Simulation summary

When Zn6S5Se (P31m, no. 157) is calculated with DFT-PBEsol, the average volume per atom is 20 Å^3/atom.
When KBaP (F-43m, no. 216) is calculated with PBEsol+D3(BJ), the average volume per atom is 34 Å^3/atom.
We ran DFT-PBEsol on TiRhCu2Al8 (P422, no. 89) and found that its average volume per atom is 15 Å^3/atom.
When MoNAs (Cmc21, no. 36) is calculated with DFT-HSE06, the average volume per atom is 12 Å^3/atom.
When TiNbPd2 (P4/mmm, no. 123) is calculated with AM05, the average volume per atom is 15 Å^3/atom.
We ran MS0 on BaMgSn (P4/nmm, no. 129) and found that its average volume per atom is 33 Å^3/atom.
We ran DFT-r2SCAN on Pb2MgSn3Se6 (C2/m, no. 12) and found that its average volume per atom is 27 Å^3/atom.
When BaMn2Sb2 (I4/mmm, no. 139) is calculated with DFT-HSE06 (remark: not the ground state; doubtful: it relaxed to a cell whose proportions differ from the given one's by over 8%), the average volume per atom is 30 Å^3/atom.